{"formula": "monoclinic Sn₂H₄O₂SSe", "sg": "Pc, #7", "xc": "rVV10", "orientationally averaged effective hole mass (harmonic average) [m_e]": 1.265}
{"formula": "orthorhombic ZrGeSiN₄", "sg": "Imma, #74", "case": "-0.5% isotropic strain within the (001) plane", "xc": "GGA-PBEsol", "remark": "doubtful", "orientationally averaged effective hole mass (harmonic average) [m_e]": 0.641}
{"formula": "BiOI", "case": "sheet, +2.25% biaxial strain in its plane", "xc": "LDA", "orientationally averaged effective hole mass (harmonic average) [m_e]": 0.512, "elastic strain energy [meV/atom]": 9.649, "avg. in-plane σ2D (tension > 0) [N/m]": 2.599}
{"formula": "monoclinic MoSr₃O₆", "sg": "P2₁/c, #14", "xc": "GGA-PBEsol", "remark": "doubtful", "orientationally averaged effective hole mass (harmonic average) [m_e]": 3.630}
{"formula": "Sr2BiSbO6", "sg": "R-3", "case": "at 8 GPa", "xc": "r²SCAN", "orientationally averaged effective hole mass (harmonic average) [m_e]": 1.029}
{"formula": "hexagonal PtBaO₃", "sg": "P6₃/mmc, #194", "xc": "r²SCAN", "remark": "doubtful", "orientationally averaged effective hole mass (harmonic average) [m_e]": 2.000}
{"formula": "triclinic C₆H₁₂O₆Re₂S₂", "sg": "P1̄, #2", "case": "pressure: 2 GPa", "xc": "HSE", "remark": "doubtful", "orientationally averaged effective hole mass (harmonic average) [m_e]": 3.221}
{"formula": "ZnAl4As4S", "sg": "R3m", "xc": "GGA-PBEsol", "orientationally averaged effective hole mass (harmonic average) [m_e]": 0.291, "arithmetic mean of the Voigt and Reuss shear moduli [GPa]": 38.22, "VRH-averaged elastic modulus E [GPa]": 97.35, "single-crystal elastic constant C11 [GPa]": 130.0, "single-crystal elastic constant C12 [GPa]": 45.93}
{"formula": "rhombohedral LaCsSeTe", "sg": "R3m, #160", "xc": "r²SCAN", "orientationally averaged effective hole mass (harmonic average) [m_e]": 0.625}
{"formula": "monoclinic Al₄Ga₂P₃As₃", "sg": "Pm, #6", "xc": "r²SCAN", "orientationally averaged effective hole mass (harmonic average) [m_e]": 0.265}
{"formula": "rhombohedral TiZrMg₂O₆", "sg": "R3, #146", "case": "+1.2% isotropic strain within the (112̄0) plane", "xc": "GGA-PBEsol", "orientationally averaged effective hole mass (harmonic average) [m_e]": 1.911, "elastic strain energy [meV/atom]": 2.500, "average in-plane stress (tensile positive) [GPa]": 3.319}
{"formula": "triclinic TiSOCl₆", "sg": "P1̄, #2", "xc": "SOGGA11", "orientationally averaged effective hole mass (harmonic average) [m_e]": 3.083}